crystal	case	theory	remark	result
the gas-phase ligand exchange GaH2F + AlH3 → GaH3 + AlH2F	-	ωB97M-V//ωB97X-D3(BJ)	not checked against measurements	ΔH of reaction at 298 K -87.2 kJ/mol; molar Gibbs energy change on reaction at 100 °C and a pressure of 1 bar -86.8 kJ/mol; molar Gibbs energy change on reaction at 200 °C and a pressure of 1 bar -86.6 kJ/mol; molar Gibbs energy change on reaction at 300 °C and a pressure of 1 bar -86.5 kJ/mol; molar Gibbs energy change on reaction at 400 °C and a pressure of 1 bar -86.3 kJ/mol
bare diamond(100), with symmetric dimers (2×1)	C atom (in C8H23HfN4; bonded to 3 H and N; one of 7 alike) of reacted Hf(NMe2)4 (split into C8H23HfN4 (on C) and H (on C)), areal coverage of 0.99 per square nanometer	PBEsol ΔSCF on r2SCAN+rVV10 geometries	its lab check passed, but had no case like this; other products may be lower	C 1s core ionization energy (relative to the vacuum level of the surface with no adsorbate, calibrated using one experimental peak) 291.04 eV; carbon 1s core-electron binding energy shift (ΔCEBE) from the same level in the substrate -0.02 eV
diamond cubic silicon	complex formed by substitutional S and a H interstitial defect, charge 0, spin 1/2, about C3v symmetry, nucleus: Si with 4 Si at 2.35 to 2.36 Å, 5.88 Å from the atom with the most spin, mean of 3 alike	DD-PBE0 on HSE06 geometries	the cell is far too small for this state; the isotropic part lacks core polarization	isotropic hyperfine constant a(²⁹Si) -18.2 MHz; ²⁹Si anisotropic hyperfine parameter b (with A∥ = a + 2b) -0.34 MHz
hydroxylated monoclinic-HfO2(-111) carrying 2.3 terminal and 2.3 bridging OH/nm², after 3.1/nm² substitutions of Cl for OH	one impact of a neutral 25 eV Ar atom, normal impact, in-plane distance from the aim point 0.33 Å for Hf (depth 1.4 Å) and 1.66 Å for O (depth 0.9 Å), sample at 0 K, depths referenced to the topmost host atom, negative outward	r2SCAN molecular dynamics	one trajectory, not a mean	kinetic energy of the substrate at t = 1.2 fs 0.00 eV; kinetic energy of the substrate at t = 7.1 fs 0.00 eV; kinetic energy of the substrate at t = 13 fs 0.00 eV; kinetic energy of the substrate at t = 18.9 fs 0.01 eV; kinetic energy of the substrate at t = 24.9 fs 0.20 eV; kinetic energy of the substrate at t = 30.1 fs 2.92 eV
A-lanthanum oxide	complex formed by Hf on the La site and the O self-interstitial, charge 0, spin 1/2, about Cs symmetry, nucleus: O with 1 Hf at 2.02 Å, 1 O at 2.13 Å and 2 La at 2.47 Å, part of the defect, 2.13 Å from the atom with the most spin	r2SCAN on HSE06 geometries	this charge is never the stable one; in a test radical the isotropic part was over 25% off the all-electron value	isotropic ¹⁷O hyperfine constant A_iso -97.4 MHz; uniaxial hyperfine constant b of the oxygen-17 nucleus (A∥ = a + 2b) -71.7 MHz
shorted MIM capacitor with a wurtzite AlN(0001) dielectric and Pd(001) electrodes	single-domain film of 8 cation layers, abrupt interfaces, fcc-Pd coherently strained to the film	spin-polarized r2SCAN+rVV10 on geometries relaxed without spin	the same calculation in r2SCAN+rVV10 missed its lab check; includes any change in the interface's bonding	electron barrier with polarization pointing away from the electrode minus that with it pointing toward the electrode 0.47 eV
amorphous InGaZnO_x (In/Ga/Zn molar ratio 2/1/1)	O atom (bonded to 2 In and 2 Zn; 2.74 Å from the defect) at an O vacancy with one H 2.9 Å away (charge -1; as H on metal; the missing O was bonded to 2 In, 1 Ga and 1 Zn; the metals nearest to the vacant site are Ga at 1.6 Å, In at 1.9 Å, Zn at 2.3 Å, In at 2.3 Å and Zn at 3.0 Å)	r²SCAN	not checked against measurements; a learned potential made the glass; it may ionize in a larger cell; metals trap two of the electrons, and in HSE06 such forms are almost never as stable as charge +1; without the cell's charged background, about 0.2 eV higher per unit of positive charge; with the core hole its sign may differ	O 1s XPS binding energy shift (initial-state approximation) referenced to the mean of all O sites in the defect-free film -0.48 eV; initial-state O 1s core-level shift (CLS) from the same atom's binding energy in the pristine structure 0.17 eV
a single Mn adatom at an A step (with a square microfacet) of Ni(111)	-	transition-state theory on RPBE	the same calculation in r2SCAN+rVV10 missed its lab check on barriers	jump rate per path parallel to the step at its foot, 25 °C 2e+08 s⁻¹; jump rate per path parallel to the step at its foot, 100 °C 1.4e+09 s⁻¹; jump rate per path parallel to the step at its foot, 250 °C 1.3e+10 s⁻¹; jump rate per path parallel to the step at its foot, 400 °C 4.4e+10 s⁻¹